clean (10$\bar{1}$0)-oriented GaN surface, reaction N2H4(g) → NH2* + NH2* (dissociative adsorption; NH2 goes to the Ga atom and NH2 to the N atom) at two bonded surface atoms (bare Ga and bare N), 1.32 nm² cell by r²SCAN+rVV10 (remark: its electronic state is in doubt) → zero-point correction to the activation barrier (from the adsorbed state) -0.23 eV, zero-point correction to the transition-state energy (relative to the separated reactants) -0.15 eV
clean monoclinic ZrO$_{2}$($\bar{1}$11), ordered monolayer of the carboxylic acid C12H24O3 (R-COOH → RCOO* + H*, R = 11-hydroxyundecyl, H* on a surface anion), 4.51 molecules per nm², 2 per cell by r²SCAN+rVV10 on rev-vdW-DF2 geometries (remark: this kind of calculation missed its lab check; such changes were mostly too negative) → change in work function on coating (the step in the vacuum level, with no band bending) -1.25 eV
elemental silicon, pair made of an Au substitutional and an In substitutional, charge +1, spin 1/2, about Cs symmetry, nucleus: Si with 3 Si at 2.33 to 2.37 Å and 1 Au at 2.43 Å, 4.15 Å from the atom with the most spin, mean of 2 alike by HSE06 hybrid DFT → net spin on the atom (in its Voronoi cell) 0.074 electrons, net s spin on the atom (in its PAW sphere) 0.002 electrons, net p spin on the atom (in its PAW sphere) 0.025 electrons, net d spin on the atom (in its PAW sphere) 0.003 electrons
splitting of Pt(acac)2 adsorbed on Pt(111) into surface-bound Pt(CH$_{3}$C(O)CHC(CH$_{2}$)O)(acac) and one H adatom, acac: acetylacetonate by RPBE//rev-vdW-DF2 → energy of the transition state relative to the gas-phase reactant 1.71 eV